Computed values

clean Si(100) surface in the p(2×2) buckled-dimer reconstruction, etch step NF3(g) → F (on 1 Si) + NF2 (on 1 Si) (NF3 breaking its N-F bond), 1.18 nm² cell / r²SCAN+rVV10 (remark: not checked against measurements) / adsorption energy before reaction (negative if bound): -0.30 eV / E(product) − E(separated reactants): -4.75 eV
monoclinic ZrO2 [P21/c], Sb on Zr's site, charge 0, spin 1/2, about C1 symmetry, nucleus: Sb with 6 O at 2.01 to 2.30 Å, part of the defect and with the most spin / hybrid DFT (HSE06) (remark: this charge is never the stable one) / electric quadrupole coupling eQV_zz/h of the antimony-121 nucleus: 131 MHz / ηQ: 0.44 / spin density integrated over the atom's Voronoi cell: 0.336 electrons / integrated s spin density inside the atomic PAW sphere: 0.355 electrons / Np↑ − Np↓ in the atom's PAW sphere: 0.043 electrons / d-orbital spin population in the atom's PAW sphere: -0.005 electrons
gaseous MeCHO, name: acetaldehyde / binary-encounter-Bethe (BEB) theory on Hartree-Fock orbitals with an ωB97M-V threshold (remark: not checked against measurements) / Maxwellian electron-impact ionization rate coefficient at Te = 2 eV: 8.8e-17 m³/s / Maxwellian electron-impact ionization rate coefficient at Te = 3 eV: 7.8e-16 m³/s / Maxwellian electron-impact ionization rate coefficient at Te = 5 eV: 5.8e-15 m³/s / Maxwellian electron-impact ionization rate coefficient at Te = 10 eV: 3.5e-14 m³/s
InAl7N8 [Cm, no. 8], Nb dopant on an In site (Nb_In), an ordered alloy, with the pure elements as reservoirs / hybrid DFT (HSE06) (remark: a hybrid suits this metal reservoir poorly; not checked against measurements) / formation energy with the Fermi level at midgap: -1.59 eV / thermodynamically stable charge state at EF = E_VBM + Eg/2: 2 e / ΔEf(q = +2) with the Fermi energy at the VBM: -6.14 eV / ΔEf(q = +1) with the Fermi energy at the VBM: -3.34 eV / ΔEf(q = 0) with the Fermi energy at the VBM: 0.23 eV
NH2/NH-terminated amorphous Si3N4 (4.3 NH2/nm², 4.3 NH/nm²), MoO2Cl2 adsorbed on a full inhibitor layer of 1,2,4-triazole (bound by triazole + NH2* → C2H2N3* + NH3; 3.4 per nm²), less one molecule per cell,, 1.16 nm² cell / optB88-vdW//r²SCAN+rVV10 (remark: not checked against measurements; one patch of a glass that a learned potential made; the slab has a lower form) / molecular adsorption energy (negative if bound): -1.43 eV
a-InGaZnO (In:Ga:Zn = 5:1:6) with one O atom replaced by N, at an O site originally bonded to Ga at 1.82 Å, In at 2.15 Å, In at 2.16 Å, Fermi level at the conduction band minimum, against ½N2 and ½O2 / DD-PBE0 (remark: a learned potential made the glass; not checked against measurements, and a related check on crystals missed; a single hole may be bound too weakly; one site in one model; may include the glass's own relaxation) / defect formation energy E^f[X^q] for q = 0: 4.45 eV
clean GaAs(001)-β2(2×4), neutral Be atom on Ga's site, 2.55 nm² cell / RPBE//r²SCAN+rVV10 (remark: r2SCAN+rVV10 missed its lab check; a carrier lies partly on the slab's underside; may include the trapping of the dopant's carrier) / segregation energy from the sixth atomic layer to the second atomic layer (a fourfold site) (negative if favourable): 0.55 eV / segregation energy from the sixth atomic layer to the second atomic layer (a threefold site) (negative if favourable): 0.24 eV / segregation energy to the 4th atomic layer from the 6th (negative = energetically favored): 0.10 eV
clean (0001) surface of ruthenium, Cl atom (bonded to Mo, and to Ru of the surface; one of 2 alike) of intact adsorbed MoCl5, coverage 0.99 per nm² / PBEsol ΔSCF on r²SCAN+rVV10 geometries (remark: not checked against measurements) / Cl 2p3/2 binding energy plus the adsorbate-free surface's work function minus the 2p3/2 binding energy of Cl bonded to H in gaseous HCl: -3.48 eV
diamond-cubic Ge [Fd-3m, no. 227], As–P complex (As_Ge–P_Ge), in its lowest form at each charge / hybrid DFT (HSE06) (remark: the pair may not be bound; a charge isn't stable at this strain) / Ev-referenced +2/+1 charge-state transition energy at +2% biaxial strain in the (001) plane, most favourable orientation: -0.005 eV
the gas-phase dissociative electron attachment e⁻ + BCl3(thf) → BCl3⁻ + THF, thf: tetrahydrofuran / r²SCAN-D4//ωB97X-D3(BJ) (remark: not checked against measurements) / thermochemical threshold Eth(0 K): 0.03 eV
dissociation of MoCl3(NH2) into MoCl2(NH2) and Cl in the gas phase / ωB97M-V//ωB97X-D3(BJ) (remark: not checked against measurements) / BDE(0 K): 3.31 eV
low-density a-InGaZnO4 (ρ = 5.53 g/cm³), Zn atom (bonded to 5 O at 1.94 to 2.29 Å), defect-free, quenched sample 1 / DFT (r2SCAN) (remark: such values missed their lab check; a learned potential made the glass; the sign means little, as η is near 1) / ⁶⁷Zn quadrupolar coupling constant C_Q: 14.9 MHz / asymmetry parameter η of the electric field gradient tensor: 0.99